1. Ca2Al (I4/mmm): DFT-r2SCAN states at Fermi level 0.41 per eV per atom, unenhanced Sommerfeld coefficient 2.88 mJ/(mol K²)
2. RuY₃La (No. 2): DFT-r2SCAN states at Fermi level 0.86 per eV per atom, unenhanced Sommerfeld coefficient 10.20 mJ/(mol K²)
3. SrCa2YRh (P4/mmm): DFT-r2SCAN states at Fermi level 0.53 per eV per atom, unenhanced Sommerfeld coefficient 6.25 mJ/(mol K²)
4. Ca₄C₃S (No. 160): r2SCAN+rVV10 states at Fermi level 0.05 per eV per atom, unenhanced Sommerfeld coefficient 1.04 mJ/(mol K²)
5. LaI (P63/mmc): r2SCAN+rVV10 states at Fermi level 0.18 per eV per atom, unenhanced Sommerfeld coefficient 0.84 mJ/(mol K²)
6. Y4CuZn (P4/mmm): DFT-r2SCAN states at Fermi level 0.84 per eV per atom, unenhanced Sommerfeld coefficient 11.88 mJ/(mol K²)
7. SrYAg (I4mm): DFT-r2SCAN states at Fermi level 0.64 per eV per atom, unenhanced Sommerfeld coefficient 4.56 mJ/(mol K²)
8. CuTi₂Zr (No. 71): DFT-r2SCAN states at Fermi level 0.92 per eV per atom, unenhanced Sommerfeld coefficient 8.68 mJ/(mol K²)
9. Cu₃NiLa₄ (No. 25): DFT-r2SCAN states at Fermi level 0.73 per eV per atom, unenhanced Sommerfeld coefficient 13.84 mJ/(mol K²)
10. Mg₂₃Sr₆ (No. 225): DFT-r2SCAN states at Fermi level 0.55 per eV per atom, unenhanced Sommerfeld coefficient 37.1 mJ/(mol K²)
11. Ni₁₄MoTi (No. 123): DFT-r2SCAN states at Fermi level 0.84 per eV per atom, unenhanced Sommerfeld coefficient 31.7 mJ/(mol K²)
12. Rh₂Ba₆P (No. 12): r2SCAN+rVV10 states at Fermi level 0.47 per eV per atom, unenhanced Sommerfeld coefficient 10.08 mJ/(mol K²)
13. SnAl₂Ca₆ (No. 71): DFT-r2SCAN states at Fermi level 0.41 per eV per atom, unenhanced Sommerfeld coefficient 8.82 mJ/(mol K²)
14. Ba2Mg3Zn2 (C2/m): DFT-r2SCAN states at Fermi level 0.65 per eV per atom, unenhanced Sommerfeld coefficient 10.71 mJ/(mol K²)